Simulation summary

formula, space group, theory, static relative permittivity
NiTi2O5, Cmcm, r2SCAN+U and HSE06, 23
BaW2TeO9, P2_1, DFT-r2SCAN, 19